Simulation summary

[transition-state theory with Eckart tunneling on PBE0-D3(BJ)//ωB97X-D3(BJ)] the gas-phase reaction WF6 + SiH(OSiH3)3 → W(Si(OSiH3)3)F5 + HF, second reactant: a molecular model of a hydride; surface modeled: silica (remark: not checked against measurements): log10 of the rate constant in cm³ molecule⁻¹ s⁻¹ (100 °C, high-pressure limit) = -42.8, log10 of the rate constant in cm³ molecule⁻¹ s⁻¹ (200 °C, high-pressure limit) = -36.9, log10 of the rate constant in cm³ molecule⁻¹ s⁻¹ (300 °C, high-pressure limit) = -33.0, log10 of the rate constant in cm³ molecule⁻¹ s⁻¹ (400 °C, high-pressure limit) = -30.2
[r2SCAN ΔSCF] In2O3 in the amorphous state, O atom (neighbours In at 2.12 Å (which has 6 O), In at 2.19 Å (6 O), In at 2.22 Å (6 O), In at 2.30 Å (6 O); 2.67 Å from the defect) at interstitial H (charge -1; as H on metal; nearest metals In at 1.8 Å, In at 2.0 Å, In at 2.2 Å, In at 3.0 Å and In at 3.4 Å) (remark: not checked against measurements; a learned potential made the glass; usually not the lowest form at this charge; includes a lasting rearrangement of the glass; without the cell's charged background, about 0.2 eV higher per unit of positive charge): core-level O 1s binding-energy shift (relative to its element's mean in the defect-free film) = -0.17 eV
[rev-vdW-DF2] CH3C on Al-terminated θ-CuAl2(001): shortest bond from adsorbate C to surface Al = 2.00 Å, C-C bond length within the adsorbate = 1.53 Å, C-H bond length within the adsorbate = 1.10 Å
[r2SCAN] Hf1 O2 in P4_2/nmc, C substitutional on Hf (C_Hf) (remark: this charge state isn't settled): distance from the C atom to its nearest neighbour, O (charge +4) = 1.27 Å, displacement of the C atom from the lattice site (charge +4) = 1.31 Å, distance from the C atom to its nearest neighbour, O (charge +3) = 1.27 Å, displacement of the C atom from the lattice site (charge +3) = 1.33 Å, distance from the C atom to its nearest neighbour, O (charge 0) = 1.27 Å, displacement of the C atom from the lattice site (charge 0) = 1.33 Å
[r2SCAN] 1.5×10²¹ cm⁻³ B-doped Si3Ge (P-4m2 host, Si-site dopant fraction 4.17%), ordered alloy, periodic array of neutral dopants, site beside 4 Si, at the undoped r2SCAN lattice, site symmetry -42m, no spin-orbit coupling (remark: not checked against measurements; another form is close in energy, and other methods may prefer it): shift of the valence band edge on doping (aligned at the host's cores) = 0.143 eV, spectral weight kept by the valence band edge = 99 %, share of the valence band edge on B = 3.6 %, shift of the conduction band edge on doping (aligned at the host's cores) = 0.046 eV, spectral weight kept by the conduction band edge = 99 %, share of the conduction band edge on B = 0.0 %
[r2SCAN on r2SCAN+rVV10 geometries] pristine tungsten (110) substrate, Cl atom (in BCl; bonded to B) of reacted BCl3 (split into BCl (on W) and 2 × Cl (on W)), 0.88 nm⁻² coverage (remark: other products may be lower): Bader charge of Cl (ground state) = -0.72 e, Bader charge of Cl (with the core hole, counting its charge) = -0.08 e, adsorbate's gain of Bader electrons with the core hole (which overstates the charge transfer) = 0.82
[r2SCAN+rVV10 with HSE06 band edges + a hydrogenic model with r2SCAN's band mass] 1T-HfS2 in P-3m1, H substitutional on S (H_S) (remark: this method missed its lab check): transition level above valence band (+1/0) = 1.83 eV, transition level below conduction band (+1/0) = 0.02 eV
[ωB97M-V/SMD//B3LYP-D4] the second transition state in the aqueous cleavage of the Ti-O bond of Ti(OH)2F-OTi(OH)3 (a cluster model of TiO2) by H3PO4, 3 further explicit waters, etchant at 1 mol/L, a path on which the metal first binds the new group; at this point: H transfer: Ti-O Wiberg bond order (bond to the leaving group) = 0.53, intrinsic atomic orbital charge on the central Ti = 1.47 e, intrinsic atomic orbital charge on the leaving O = -0.78 e
[PBE0-D3(BJ)//ωB97X-D3(BJ)] gas-phase dissociative ionization e⁻ + TaF4(SMe) → TaF3(SMe)⁺ + F + 2 e⁻ (remark: not checked against measurements): thermochemical threshold energy at 0 K = 12.76 eV
[r2SCAN+rVV10] clean Si(001)-2×1, with one Ga atom in the nearest like top site that isn't bonded to the site, reaction BH3(g) → BH2* + H* (dissociative adsorption) at the two atoms of one dimer (bare Si and bare Si), 2.36 nm² cell (remark: not checked against measurements): adsorption energy before reaction (negative if bound) = -2.19 eV, reaction energy (from the separated reactants to the product) = -2.15 eV
[HSE06] in-plane F_Se + V_Se pair in a suspended 2H-WSe2 monolayer: most stable charge with Fermi level in mid gap = 0.00 e, highest stable charge = 1 e, lowest stable charge = -1 e
[PBE0-D3(BJ)] gaseous [NiI2]2 (remark: a ground state's spin is unsure): dipole moment = 4.16 D, HOMO energy = -7.38 eV, calculated HOMO-LUMO gap = 3.22 eV, zero-point energy = 10.0 kJ/mol, standard entropy at 298 K = 471 J/(mol K), harmonic wavenumber of the strongest infrared band = 229 cm-1
[rev-vdW-DF2] Ga in place of one Ta atom 2.2 Å below the Ta(110) surface: height of Ga above the clean surface's top atoms = -2.36 Å, displacement of Ga from the lattice site = 0.12 Å, distance from Ga to the nearest Ta = 2.81 Å, Bader charge of Ga = -0.56 e, largest displacement of a host atom = 0.06 Å
[ωB97M-V//ωB97X-D3(BJ)] gaseous Co(CO)(NO)(NCMe), name: (acetonitrile)(carbonyl)(nitrosyl)cobalt (remark: not checked against measurements; spin-contaminated): vertical ionization energy = 6.51 eV, adiabatic ionization energy = 6.21 eV
[rev-vdW-DF2] decomposition of surface-bound NC(O)O to surface-bound CO2 and nitrogen adatom on Cu(111) (remark: not checked against measurements): reaction energy (each species adsorbed separately) = 0.26 eV
[r2SCAN ΔSCF] indium zinc oxide (amorphous, 1 In per 3 Zn), O atom (neighbours Zn at 1.97 Å (which has 4 O), Zn at 1.98 Å (4 O), In at 2.09 Å (5 O), Zn at 2.37 Å (4 O); 2.52 Å from the defect) at an O vacancy holding one H (charge +1; as H on metal; the missing O was bonded to 1 In and 3 Zn; nearest metals Zn at 1.9 Å, Zn at 2.0 Å, In at 2.3 Å, Zn at 2.4 Å and Zn at 3.1 Å) (remark: not checked against measurements; a learned potential made the glass; without the cell's charged background, about 0.2 eV higher per unit of positive charge): core-level O 1s binding-energy shift (relative to its element's mean in the defect-free film) = 0.12 eV
[HSE06] Ta- and N-doped o-HfO2 (Pca2₁), Ta on 3.12% of cation sites and N on 1.56% of anion sites, no applied stress, one SQS realization with cell contents Hf31TaO63N (remark: not checked against measurements): mean optical permittivity = 4.49
[r2SCAN-D4//ωB97X-D3(BJ)] the gas-phase ion-pair formation e⁻ + c-C3H6 → C3H5⁺ (SMILES [CH]1CC1) (rearranged) + H⁻ + e⁻, parent molecule: cyclopropane (remark: not checked against measurements): thermochemical threshold energy at 0 K = 10.75 eV
[CCSD(T)//ωB97X-D3(BJ)] gas-phase dissociative ionization e⁻ + CH2=CF → CF⁺ + CH2 + 2 e⁻, parent molecule: 1-fluorovinyl radical (remark: not checked against measurements): thermochemical threshold energy at 0 K = 14.36 eV
[r2SCAN+rVV10] pristine ruthenium (0001) substrate, surface Ru atom (bonded to 9 Ru, and to N of the adsorbate; 0.1 Å above the adsorbate-free surface's top heavy atom) beside intact adsorbed SiMe3(NMe2), 0.99 nm⁻² coverage: shortest bond length Ru-Ru = 2.65 Å, longest bond length Ru-Ru = 2.74 Å, bond length Ru-N (to the adsorbate) = 2.35 Å
[r2SCAN with half a core hole] low-density non-crystalline InGaZnO4 (mass density 4.75 g/cm³), O atom (neighbours Ga at 1.83 Å (which has 4 O), Ga at 1.84 Å (4 O), Zn at 1.99 Å (4 O)), melt-quench model no. 1, without defects, 1 eV smearing, energy calibration from the experimental ZnO peak position (remark: not checked against measurements; a learned potential made the glass): peak cross-section of the O K-edge absorption (the only peak) = 1.18 Mb
[PBE0-D3(BJ)] the gas-phase reaction Ga(guan) → Ga + guan, guan: N,N'-diisopropyl-2-dimethylamidoguanidinato (remark: not checked against measurements): bond dissociation enthalpy at 298 K = 351.7 kJ/mol, reaction entropy at 298 K and 1 bar = 139 J/(mol K)
[transition-state theory on rev-vdW-DF2//r2SCAN+rVV10] amorphous MoO3 with 4.1 OH per nm² (a model of molybdenum's native oxide), reaction O-H* + Hf(NO3)4 → O-Hf(NO3)3* + HNO3, 1.46 nm² cell, gas at 10 Pa (remark: this method missed its lab check on sticking probabilities; one patch of a glass that a learned potential made): Arrhenius activation energy of the reaction from the adsorbed state (250 °C) = 0.33 eV, log10 of the rate constant of the reaction from the adsorbed state in s⁻¹ (250 °C) = 10.9, log10 of the reaction probability per collision (250 °C) = -0.6
[ωB97M-V//ωB97X-D3(BJ)] gas-phase dissociative ionization e⁻ + Al(NEt2) → Al⁺ + NEt2 + 2 e⁻ (remark: not checked against measurements): thermochemical threshold energy at 0 K = 9.39 eV